Calculated properties

Ni7B3 (space group P63mc), neutral Ni vacancy (site 3 of 3), 40-atom cell / hybrid DFT (HSE06) / density of states within about 0.4 eV of the Fermi level: 0.329 states/eV per atom